Computed values

## a 2-atom Co cluster on Ag(111), lowest form found, unreacted with the surface
r²SCAN+rVV10 results
remark: this method missed its lab check
energy per atom to break the cluster up completely into isolated adatoms on the surface: 0.22 eV
energy to remove one atom from the cluster as an isolated adatom: 0.44 eV
per-atom atomisation energy of the adsorbed cluster into gas-phase atoms, leaving the clean slab: 2.83 eV

## free-standing (111) slab of cubic (Fm-3m) HfO2 with 2 cation layers, nothing adsorbed on either face
r²SCAN+rVV10 results
remark: not checked against measurements; the k-mesh can miss a band edge
bulk-referenced electron affinity (average of the two surfaces): 2.71 eV

## the reaction CH3CH(CH2)NC(CH3)NC(CH2)CH3* → CH3C(CH2)NC(CH3)N* + CH3CHCH2* on Cu(111)
harmonic transition-state theory on RPBE//rev-vdW-DF2 results
log10 of the rate constant of the forward reaction in s⁻¹ at 200 °C: 0.6
log10 of the rate constant of the forward reaction in s⁻¹ at 300 °C: 2.9
log10 of the rate constant of the forward reaction in s⁻¹ at 400 °C: 4.6
log10 of the reverse rate constant in s⁻¹ at 300 °C, per site at unit coverages: 0.0

## hydroxylated α-Al2O3 substrate, (0001) face, bridging OH site density 15.3 nm⁻², reaction O-AlMe2* + O3 → O-AlMe(OOOMe)* (oxidant's insertion; following O-H* + AlMe3 → O-AlMe2* + CH4; the grafted Al is bonded to one O and one OH of the surface), 1.37 nm² surface cell
RPBE//r²SCAN+rVV10 results
remark: not checked against measurements; a barrierless path may exist; a lower path may exist; a spin crossing wasn't calculated; its electronic state is in doubt; one determinant describes ozone poorly
transition-state energy relative to the separated reactants: -0.21 eV
reverse activation energy: 2.36 eV

## the gas-phase dissociation SiMeCl2 → SiCl2 + CH3
PBE0-D3(BJ)//ωB97X-D3(BJ) results
remark: not checked against measurements
D_0: 2.17 eV

## pair of neutral S and Pb atoms in vacuum, most stable electronic state found, E = 0 for the dissociated atoms
scalar-relativistic LDA results
remark: not checked against measurements; lacks spin-orbit coupling, which matters here
potential energy of interaction with the atoms 1 Å apart: 151.0 eV
potential energy of interaction with the atoms 1.1 Å apart: 97.61 eV
potential energy of interaction with the atoms 1.2 Å apart: 63.43 eV
potential energy of interaction with the atoms 1.3 Å apart: 40.66 eV
potential energy of interaction with the atoms 1.4 Å apart: 25.12 eV
potential energy of interaction with the atoms 1.5 Å apart: 14.42 eV

## gaseous P(SH)3
PBE0-D3(BJ) results
P-S bond length (central atom to ligand): 2.122 Å
IAO atomic charge at the P centre: 0.38 e
q_Bader(P), central atom: 0.97 e

## H interstitial in 1:4:1 (In:Ga:Zn) amorphous In-Ga-Zn oxide, q = +1, O–H group with O–Ga = 1.87, 2.15 Å, O–In = 2.34 Å, H···O = 1.69 Å to the next O
DFT (r2SCAN) results
remark: a learned potential made the glass; this method's wavenumbers just missed their lab check
calculated harmonic O-H stretch frequency: 3135 cm⁻¹
R_O-H: 0.995 Å
net charge on H by Bader partitioning: 0.62 e

## Rh(MeCp)(chd) adsorbed on Rh(211), chd: 1,3-cyclohexadiene
rev-vdW-DF2 results
ΔZPE of adsorption: -0.12 eV
sum of net atomic Bader charges over the adsorbate: -0.04 e
ΔΦ (after minus before adsorption) at one adsorbate per 1.78 nm²: -0.98 eV
wavenumber of the stiffest harmonic adsorbate mode: 3073 cm⁻¹

## amorphous oxide with a metal composition of In:Ga:Zn = 3:1:2, In atom (neighbours O at 2.05, 2.13, 2.19 and 2.26 Å; H at 1.82 Å; nearest metal In at 3.03 Å; 1.82 Å from the defect) at an O vacancy holding one H (charge +1; as H on metal; the missing O was bonded to 3 In and 1 Ga; nearest metals In at 2.0 Å, In at 2.2 Å, In at 2.3 Å, Ga at 2.8 Å and Zn at 3.2 Å)
HSE06 ΔSCF on r²SCAN geometries results
remark: not checked against measurements; a learned potential made the glass; without the cell's charged background, about 0.2 eV higher per unit of positive charge
In 3d core-level binding energy shift relative to the In average in the defect-free film: 0.48 eV

## amorphous In-Zn oxide (In:Zn = 5:1), In atom (with a share of the trapped electrons; neighbours O at 2.16, 2.18, 2.18, 2.27 and 2.30 Å; nearest metal In at 3.08 Å; 2.84 Å from the defect) at interstitial H (charge -1; as a hydroxyl; nearest metals In at 2.7 Å, In at 2.8 Å, In at 2.8 Å, In at 2.8 Å and In at 2.9 Å)
DFT (r2SCAN) results
remark: not checked against measurements; a learned potential made the glass; metals trap two of the electrons, and in HSE06 such forms are almost never as stable as charge +1; includes a lasting rearrangement of the glass; without the cell's charged background, about 0.2 eV higher per unit of positive charge; with the core hole its sign may differ
ΔEB(In 1s, initial state) with respect to the pristine-film In average: 0.44 eV
initial-state In 1s core-level binding energy shift relative to the same atom in the defect-free structure: 0.37 eV

## gas-phase reaction Si(nPr)(OMe)3 → SiH(nPr)(OMe)2 + HCHO
transition-state theory on r²SCAN-D4//PBE0-D3(BJ) results
remark: not checked against measurements
log10[k∞(200 °C)/s⁻¹]: -19.5
log10[k∞(300 °C)/s⁻¹]: -13.9
log10[k∞(400 °C)/s⁻¹]: -9.9